Formula & Space group & System & Method & Remark & Result & observed \\
\hline
InGa$_{2}$SbAs$_{2}$ & Imm2 & - & PET-OMAD-S (machine-learned potential) & - & Hill shear modulus 26.10 GPa; Young's modulus (Voigt–Reuss–Hill average) 67.37 GPa; VRH Poisson's ratio 0.291; empirically estimated Vickers hardness 3.941 GPa; polycrystalline longitudinal sound velocity 4.004 km/s; transverse elastic wave velocity in the polycrystal 2.175 km/s & - \\
InAl3B2P6 & P3m1 & - & r2SCAN & - & lattice parameter along the a axis 3.683 Å; lattice parameter c 18.71 Å; mass density 3.047 g/cc; average nearest-neighbor distance 2.208 Å & - \\
W$_{2}$RhNi & Pmm2 & - & PBEsol & - & volume per atom 14 Å³ per atom & - \\
VCrPt4 & Pmmm & - & HSE06 & - & D(E) averaged from about 0.2 eV below to about 0.2 eV above E$_{F}$ 0.550 states/eV per atom; DOS spin polarization near E$_{F}$ 21.19 % & - \\
B3 quicklime & - & - & PET-OMAD-S (machine-learned potential) & - & directionally averaged lattice thermal conductivity κ$_{L}$ at 300 K 42.27 W/(m K); lattice thermal conductivity (κ$_{xx}$ + κ$_{yy}$ + κ$_{zz}$)/3 at 300 K with one isotope per element 43.44 W/(m K) & CaO (Fm-3m): thermal conductivity = 14 W/(m K) (ceramic, pore-free) \\
Cd$_{2}$HgZnSe$_{4}$ & Cm & +1.6% biaxial strain in the (001) plane & PET-OMat-S (machine-learned potential) & without LO-TO splitting & maximum zone-center phonon frequency (no LO-TO splitting) 186 1/cm & - \\
SrCu & R-3m & -3% uniaxial strain along [0001] & MN12-L & - & D(E) averaged from about 0.2 eV below to about 0.2 eV above E$_{F}$ 0.632 states/eV per atom; average v$_{F}$ 4.239 10⁵ m/s & - \\
Sn$_{7}$Ge$_{6}$Si$_{3}$ & Pm & - & r2SCAN & - & computed bandgap 0.0 eV & - \\
TaS (tantalum monosulfide) & P6$_{3}$/mmc & - & HSEsol & - & computed bandgap 0.0 eV & - \\
GaAg3 & P-6m2 & - & MS-PBEl & - & E$_{form}$ 0.0 eV atom⁻¹ & - \\
ω-iron & - & - & EAM (force field) & without LO-TO splitting & maximum zone-center phonon frequency (no LO-TO splitting) 275 1/cm & - \\
Sb$_{2}$Te$_{5}$ & Fdd2 & - & HSE06 & - & computed minimum direct band gap 1.816 eV & - \\
BaCu$_{2}$ & Fd-3m & - & LDA & - & softest optical mode frequency at q = 0 (negative if unstable) -49.19 1/cm & - \\
Al$_{4}$N$_{3}$P & P-43m & at 8 GPa & revPBE0 & doubtful & computed minimum direct band gap 1.364 eV & - \\
Hg$_{2}$SeTe & Pmn2$_{1}$ & on the lattice of Cd2SeTe & r2SCAN & - & average nearest-neighbor distance 2.703 Å; ⟨d$_{NN}$⟩ (Hg site, 4-fold coordination) 2.750 Å & - \\
HfTi$_{3}$Zn$_{2}$ & P4mm & on the lattice of HfTi3Cu2 & r2SCAN & - & bulk resistivity × MFP, c direction 14.31 10⁻¹⁶ Ω m² & - \\
CuInSiS$_{4}$ & I-4 & -1% biaxial strain in the (001) plane & r2SCAN & - & softest optical mode frequency at q = 0 (negative if unstable) 84.97 1/cm; one-third of the trace of the high-frequency dielectric tensor 6.218; long-wavelength refractive index n$_{∞}$ averaged over polarisation directions 2.494 & - \\
CrTiSi3C5 & P3m1 & +0.5% biaxial strain in the (0001) plane & r2SCAN & - & perpendicular strain ε$_{⊥}$ along the (0001) normal -0.254 % & - \\
MgPd2Cd3 & P6/mmm & - & r2SCAN+SOC & - & volume per atom 20 Å³ per atom & - \\
ScGaAlN$_{3}$ & I4mm & -0.8% uniaxial strain along [001] & PBEsol & - & computed bandgap 0.7 eV & - \\
ZnS (zinc sulphide) & P3m1 & +5.4% shear strain between [0001] and [1-100] & GW (G0W0@r2SCAN) & - & computed bandgap 3.5 eV & unstrained ZnS (phase not stated): band gap = 3.54 eV (300 K, direct) \\
PtAg5 & P-62m & - & r2SCAN & - & phonon-limited basal-plane resistivity at 300 K 2.744 μΩ-cm; phonon contribution to the c-axis resistivity at 300 K 3.047 μΩ-cm; λ$_{e}$-ph 0.123; electron mean free path at 300 K 40.16 nm & - \\
Cs3Au2Br & P4/mmm & - & HSE06 & - & computed minimum direct band gap 2.595 eV & - \\
CaYCuZn & F-43m & - & HSE06 & - & softest optical mode frequency at q = 0 (negative if unstable) 71.14 1/cm & - \\
Na$_{2}$ScAsS$_{4}$ & P2/m & - & MACE-MPA-0 (machine-learned potential) & - & bulk modulus K 47 GPa & - \\
Ge$_{2}$STe & Cm & +1% biaxial strain in the (001) plane & LDA & - & computed bandgap 0.4 eV & - \\
RuGa$_{2}$ & Fddd & at 4.5 GPa & PBEsol+DMFT & - & computed bandgap 0.0 eV & RuGa2 (Fddd) at ambient pressure: band gap = 0.42 eV \\
PtAu & P6$_{3}$/mmc & - & PET-MAD-S 1.6 (machine-learned potential) & - & volume per atom 16 Å³ per atom & - \\
NaCaLuF6 & P3 & - & PBEsol & - & E$_{form}$ -3.7 eV atom⁻¹ & - \\
YAgAu$_{2}$ & I4/mmm & - & r2SCAN & - & in-plane ρλ product 10.22 10⁻¹⁶ Ω m²; bulk resistivity × MFP, c direction 10.19 10⁻¹⁶ Ω m² & - \\
MgV2Se4 & C2/m & - & PBEsol & - & D(E) averaged from about 0.2 eV below to about 0.2 eV above E$_{F}$ 0.496 states/eV per atom; Hill shear modulus 39.84 GPa; Young's modulus (Voigt–Reuss–Hill average) 101.5 GPa; VRH Poisson's ratio 0.274; polycrystalline longitudinal sound velocity 4.748 km/s; transverse elastic wave velocity in the polycrystal 2.648 km/s & - \\
TiNbMoSi$_{6}$ & P2 & - & PBEsol & - & volume per atom 14 Å³ per atom & - \\